We ran r2SCAN on tetragonal RhScLaSi2 (I-4m2, tetragonal) and found that its cell parameter a is 4.199 Å, its lattice constant c is 11.11 Å, its density is 5.817 g/cm^3, its mean nearest-neighbor separation is 2.661 Å and its min. internuclear distance is 2.434 Å.

When a neutral In-on-Bi antisite in Bi2InSe4I (C2/m) (24-atom cell) is calculated with HSE06, the calculated max. energy gap near EF is 1.516 eV and the calculated ε(lowest unoccupied) − ε(highest occupied) is 1.516 eV.

We ran PBEsol on the (010) surface of Y6GaTe5 (C2/m) (6.4 Å film) and found that its average DOS within approximately ±0.2 eV of the Fermi level is 0.546 states/eV per atom.

When the (10-10) surface of rhombohedral Ga3Rh4Sc (R-3m, rhombohedral) (t_film = 6.2 Å) is calculated with r2SCAN, the calculated band gap Eg is 0.00 eV.